At the PET-OMat-S (machine-learned potential) level, CrCo2B4 (Immm) shows a lowest ω_opt(Γ) (< 0 if imaginary) of 181.1 1/cm.